Computed values

Compound; System; Theory; Remark; Result
amorphous SiO₂ film surface with an areal OH density of 4.1/nm²; "MoCl5 adsorbed on a full inhibitor layer of (3-aminopropyl)triethoxysilane (bound by APTES + H* → SiC7H18NO2* + C2H6O; 1.4 per nm²), 1.45 nm² cell"; transition-state theory on HSE06-D3(BJ)//r²SCAN+rVV10; "not checked against measurements; one patch of a glass that a learned potential made; the slab has a lower form; with estimated vibrations"; "molecular desorption activation energy from the local Arrhenius slope at 400 °C 0.67 eV; log10 k_des (k_des in s⁻¹) for desorption of the intact molecule at 250 °C 10.1; log10 k_des (k_des in s⁻¹) for desorption of the intact molecule at 400 °C 11.6; log10 k_des (k_des in s⁻¹) for desorption of the intact molecule at 550 °C 12.5"
corundum (Al₂O₃); Se_O, neutral, averaged over directions; r²SCAN + T-matrix and Boltzmann transport; this method missed its lab check; "critical defect concentration for a 10% drop in κL at 300 K 2.1e+19 per cm³; critical defect concentration for a 50% drop in κL at 300 K 3.5e+20 per cm³"
decomposition of chemisorbed or physisorbed SiClF₂ to surface-bound SiF₂ and Cl on Ni/Si-terminated NiSi(111); -; r²SCAN+rVV10//rev-vdW-DF2; the same calculation in rev-vdW-DF2 missed its lab check; barrier height from the adsorbed reactant to the transition state 0.27 eV
reaction Ru(dmpd)2* + O* → Ru(CH3C(CH)CHC(CH2)CH3)(dmpd)* + OH* on Ru(0001); dmpd: 2,4-dimethylpentadienyl; r²SCAN+rVV10//rev-vdW-DF2; "the same calculation in rev-vdW-DF2 missed its lab check; a lower path, on which other bonds change too, may exist"; Ea relative to separately adsorbed reactants 1.22 eV